Computed values

Task: estimate the PET-OMat-S (machine-learned potential) result for tetragonal Hf₃Cu intermetallic (P4/mmm, No. 123) (remark: without LO-TO splitting).
Answer: highest optical phonon frequency at Γ 150 1/cm

Task: estimate the HSE06 result for trigonal potassium strontium bismuth bromide KSrBiBr₆ (P312, No. 149) (remark: without LO-TO splitting).
Answer: highest optical phonon frequency at Γ 154 1/cm

Task: estimate the PET-OMat-S (machine-learned potential) result for MgZn5S4Se2 (P3m1) (remark: without LO-TO splitting).
Answer: highest optical phonon frequency at Γ 353 1/cm

Task: estimate the r2SCAN result for orthorhombic potassium platinum selenide K₂PtSe₂ (Cmc2₁, No. 36) (remark: without LO-TO splitting).
Answer: highest optical phonon frequency at Γ 217 1/cm

Q: What does PET-OMAD-S (machine-learned potential) give for rhombohedral Pb₇S₂Se₃Te₂ (R3m, No. 160) (remark: without LO-TO splitting)?
A: The highest optical phonon frequency at Γ is 225 1/cm.

Task: estimate the r2SCAN result for Li2Ga2Se3Te (C2) (-1% biaxial strain in the (010) plane) (remark: without LO-TO splitting).
Answer: highest optical phonon frequency at Γ 344 1/cm

Task: estimate the LDA result for monoclinic ordered Hg₀.₄Cd₀.₆ (C2/m, No. 12) (remark: doubtful: it relaxed to a cell whose proportions differ from the given one's by over 8%; without LO-TO splitting).
Answer: highest optical phonon frequency at Γ 156 1/cm

Q: What does PBEsol give for Cd4Zn4S7Se (P3m1) (remark: without LO-TO splitting)?
A: The highest optical phonon frequency at Γ is 336 1/cm.

Task: estimate the r2SCAN result for monoclinic lead chloride PbCl₂ (P2₁/m, No. 11) ((100) plane strained biaxially by +1.5%) (remark: without LO-TO splitting).
Answer: highest optical phonon frequency at Γ 190 1/cm

Task: estimate the PBEsol result for trigonal Au₂Cd₃ intermetallic (P-3m1, No. 164) (remark: without LO-TO splitting).
Answer: highest optical phonon frequency at Γ 157 1/cm

Q: What does PBEsol give for rhombohedral lutetium bismuth oxide LuBiO₃ (R-3, No. 148) (at p = 2 GPa) (remark: without LO-TO splitting)?
A: The highest optical phonon frequency at Γ is 558 1/cm.

Q: What does PET-MAD-S 1.6 (machine-learned potential) give for tetragonal BaAuZn₃ intermetallic (I4mm, No. 107) (remark: without LO-TO splitting)?
A: The highest optical phonon frequency at Γ is 159 1/cm.

Q: What does PBEsol give for tetragonal lanthanum iron indium boride LaFe₂In₂B (P4/mmm, No. 123) (remark: without LO-TO splitting)?
A: The highest optical phonon frequency at Γ is 516 1/cm.

Task: estimate the r²SCAN+D4 result for KClF2 (R-3m) (remark: without LO-TO splitting).
Answer: highest optical phonon frequency at Γ 463 1/cm

Q: What does PBEsol give for tetragonal ordered Ta₀.₆₂₅Nb₀.₃₇₅ (P4/mmm, No. 123) (remark: without LO-TO splitting)?
A: The highest optical phonon frequency at Γ is 200 1/cm.

Q: What does rVV10 give for rhombohedral In₃GaTe₂Se₂ (R3m, No. 160) ([1-100], [11-20] shear strain component = +2.25%) (remark: without LO-TO splitting)?
A: The highest optical phonon frequency at Γ is 223 1/cm.